Crystal; Case; Functional; Remark; Trap energy ET − EV for the +2/0 transition, with respect to the Al₀.₂₅Ga₀.₇₅N valence band [eV]
Si dangling bond with three N back-bonds where P replaces the Si, near the Si₃N₄/Al₀.₂₅Ga₀.₇₅N interface on the polar faces; 5.1 Å from the N-face Al₀.₂₅Ga₀.₇₅N (000-1) interface (interface 2) into the amorphous Si₃N₄; r²SCAN; "one site in one model; the glass itself may hold the carrier; the defect moves or rebonds away from this site; the same calculation in HSE06 missed its lab check"; 0.76